Within r2SCAN+D3(BJ), the (100) surface plane of monoclinic Y₂Cu₂O₅ [C2/m] (22.9 Å film) is found to have a surface formation energy of 1.01 J/m².
The (111) surface of Rb2WBr6 [Fm-3m] (11.9 Å film) was studied in optB88-vdW (remark: doubtful: it includes the strain energy of another functional's geometry), where its surface formation energy equals 0.21 J/m².
The (101̄1) surface plane of rhombohedral W₆Ni₇ [R3̄m] (8.0 Å film) was studied in r2SCAN+rVV10, where its surface formation energy equals 3.60 J/m².
Within r²SCAN, the (101) surface plane of tetragonal Nb₂Ir₂In [P4/mbm] (9.6 Å film) is found to have a surface formation energy of 2.22 J/m².
The (100) surface of Cu5In [Cmmm] (3.8 Å film) was studied in r²SCAN, where its surface formation energy equals 1.34 J/m².
Within PET-OMat-S (machine-learned potential), the (100) surface plane of tetragonal CaTi₂Ga₄ [I4/mmm] (10.2 Å film) is found to have a surface formation energy of 1.37 J/m².
Within HSE06, the (100) surface plane of tetragonal TaNb₇ [I4/mmm] (6.9 Å film) (remark: doubtful: it includes the strain energy of another functional's geometry) is found to have a surface formation energy of 2.32 J/m².
Within r2SCAN+rVV10, the (010) surface of K2BF6 [Cm] (5.2 Å film) is found to have a surface formation energy of 0.20 J/m².
The (100) surface plane of tetragonal U₂Pt₂In [P4₂/mnm] (7.4 Å film) was studied in SevenNet-0 (machine-learned potential), where its surface formation energy equals 1.24 J/m².
The (010) surface plane of monoclinic MgAu₃Zn₄ [C2/m] (9.1 Å film) was studied in BEEF-vdW (remark: doubtful: it includes the strain energy of another functional's geometry), where its surface formation energy equals 0.98 J/m².
The (100) surface plane of alpha-vanadium pentoxide [Pmmn] (3.5 Å film) was studied in r2SCAN+D3(BJ)-ATM, where its surface formation energy equals 0.57 J/m².
Within r²SCAN, the (001) surface of TiNb2 [Cmcm] (11.9 Å film) is found to have a surface formation energy of 2.02 J/m².
The (11-20) surface of MgPbSe2 [R3m] (12.0 Å film) was studied in r2SCAN+rVV10, where its surface formation energy equals 0.53 J/m².
The (100) surface plane of orthorhombic HfFeP [Pnma] (9.3 Å film) was studied in MS-PBEl (remark: doubtful: it includes the strain energy of another functional's geometry), where its surface formation energy equals 2.44 J/m².
Within MS-PBEl, the (010) surface plane of monoclinic La₂AgSi₂ [C2/m] (8.9 Å film) (remark: doubtful: it includes the strain energy of another functional's geometry) is found to have a surface formation energy of 1.16 J/m².
Within r2SCAN+D4, the (101̄1) surface plane of rhombohedral Au₃Al₂ [R3̄m] (10.5 Å film) is found to have a surface formation energy of 1.17 J/m².